Simulation summary

PET-MAD-S 1.6 (machine-learned potential) gives the (11-20) surface of InAlPAs (R3m) (10.2 Å film) an E_surf of 0.71 J/m^2.
PBEsol gives the (11-20) facet of ThAl2 (P6/mmm, no. 191) (8.8 Å film) an E_surf of 1.59 J/m^2.
Buckingham (force field) gives the (001) facet of TiO2(B) (C2/m, no. 12) (12.4 Å film) an E_surf of 1.04 J/m^2. Experimentally, TiO2 (rutile, P42/mnm) has a mean surface energy of 2.2 J/m² (anhydrous surface).
PBE gives the (0001) facet of InGaO3 (R-3, no. 148) (14.1 Å film) (remark: doubtful: it includes the strain energy of another functional's geometry) an E_surf of 1.11 J/m^2.
PET-OMat-S (machine-learned potential) gives the (0001) facet of 4H-Ag (P6_3/mmc, no. 194) (4.7 Å film) an E_surf of 0.70 J/m^2. In experiments on Ag (Fm-3m), the mean surface energy is 1.14 J/m² (crystal-vapor).
PET-OMat-S (machine-learned potential) gives the (11-20) facet of Ti4CrFe2Ni (R3m, no. 160) (8.5 Å film) an E_surf of 2.11 J/m^2.
MACE-MPA-0 (machine-learned potential) gives the (11-20) facet of Ga2AlAs2Sb (P3m1, no. 156) (10.3 Å film) an E_surf of 0.50 J/m^2.
PBE+D3(BJ) gives the (11-20) facet of Cs2SnF6 (P-3m1, no. 164) (6.3 Å film) (remark: doubtful: it includes the strain energy of another functional's geometry) an E_surf of 0.42 J/m^2.
rigid-ion Morse (force field) gives the (010) facet of SnGeO4 (P2_1/c, no. 14) (7.0 Å film) an E_surf of 2.08 J/m^2.
PBEsol gives the (100) surface of In2GaAs3 (I-4m2) (6.3 Å film) an E_surf of 0.62 J/m^2.
rigid-ion Morse (force field) predicts that the (100) surface of ZrTiO4 (I-4m2) (9.7 Å film) has an E_surf of 1.79 J/m^2.
PBE+D3(BJ) predicts that the (0001) surface of corundum-type In2O3 (R-3c) (7.4 Å film) has an E_surf of 1.27 J/m^2.
MACE-MPA-0 (machine-learned potential) predicts that the (010) facet of TaW2CN2 (Amm2, no. 38) (4.4 Å film) has an E_surf of 2.17 J/m^2.
PBEsol predicts that the (11-20) facet of In3Al2P3As2 (R3m, no. 160) (8.2 Å film) has an E_surf of 0.64 J/m^2.
LDA gives the (100) facet of Ga3Al2P2As3 (Imm2, no. 44) (8.0 Å film) (remark: doubtful: it includes the strain energy of another functional's geometry) an E_surf of 0.93 J/m^2.
PET-OMat-S (machine-learned potential) gives the (11-20) facet of CdHgSe2 (P3m1, no. 156) (4.3 Å film) an E_surf of 0.14 J/m^2.
r2SCAN gives the (11-20) facet of Al2PAs (R3m, no. 160) (6.0 Å film) (remark: doubtful: it includes the strain energy of another functional's geometry) an E_surf of 0.99 J/m^2.
PBEsol gives the (11-20) facet of In5P3Sb2 (R3m, no. 160) (6.5 Å film) an E_surf of 0.53 J/m^2.
PET-OMat-S (machine-learned potential) predicts that the (100) facet of MgCoO2 (Pmn2_1, no. 31) (4.9 Å film) (remark: not the ground state) has an E_surf of 1.15 J/m^2.
LDA predicts that the (11-20) facet of Na2PdC2 (P-3m1, no. 164) (8.9 Å film) (remark: doubtful: it includes the strain energy of another functional's geometry) has an E_surf of 0.50 J/m^2.
PBEsol gives the (11-20) facet of TaMoC2 (P-6m2, no. 187) (4.4 Å film) an E_surf of 3.38 J/m^2.
RPBE predicts that the (100) facet of CdHgS2 (Pmn2_1, no. 31) (6.2 Å film) (remark: doubtful: it includes the strain energy of another functional's geometry) has an E_surf of 0.13 J/m^2.
PBE gives the (001) surface of HfTa2C3 (Immm) (19.2 Å film) an E_surf of 3.60 J/m^2.
r2SCAN+rVV10 gives the (100) facet of BaZnAsF (P4/nmm, no. 129) (8.4 Å film) (remark: doubtful: it includes the strain energy of another functional's geometry) an E_surf of 0.78 J/m^2.